First-principles data

crystal; symmetry; system; theory; remark; result
m-HfO₂; -; carbon–silicon defect pair (C_O–Si_Hf), charge +1, spin 1/2, on the O site with 4 Hf at a mean 2.20 Å, about C1 symmetry, nucleus: O with 3 Hf at 2.06 to 2.14 Å, 2.7 Å from the atom with the most spin; r2SCAN on HSE06 geometries; "this charge is never the stable one; in a test radical the isotropic part was over 25% off the all-electron value"; "isotropic ¹⁷O hyperfine coupling a -17.4 MHz; axial ¹⁷O hyperfine coupling b (A∥ = a + 2b) -4.07 MHz"
α-quartz SiO2; P3221; F on O's site next to P on Si's site, charge +1, spin 1/2, about C1 symmetry, nucleus: O with 1 P at 1.53 Å and 1 Si at 1.68 Å, 1.53 Å from the atom with the most spin; DD-PBE0 on HSE06 geometries; this charge is never the stable one; "isotropic ¹⁷O hyperfine coupling a -64.3 MHz; axial ¹⁷O hyperfine coupling b (A∥ = a + 2b) -19.1 MHz; quadrupole coupling eQVzz/h of ¹⁷O -7.33 MHz; net spin on the atom (in its Voronoi cell) 0.102 electrons"